Simulation summary

Calculations on CdCS₃ (R-3c, #167) with SevenNet-l3i5 (machine-learned potential) yield a Hill shear modulus of 8.24 GPa, a VRH Young's modulus of 23.37 GPa, a c11 of 71.71 GPa, a c12 of 50.07 GPa, a c13 of 36.76 GPa and a c33 of 50.31 GPa.
Calculations on ordered ScZn₀.₅Cd₀.₅ (Fm-3m, #225) with PET-OMAD-S (machine-learned potential) yield a Hill shear modulus of 33.35 GPa, a VRH Young's modulus of 86.67 GPa, a frequency of the highest optical mode at Γ in the computed cell of 205.8 cm⁻¹, an energy of mixing ΔE_mix (reference states: ScZn and ScCd, both in space group Pm-3m) of 24.06 meV per atom, a Voigt-Reuss-Hill Poisson ratio ν_VRH of 0.299 and a longitudinal sound speed in the polycrystalline material of 4.539 km/s.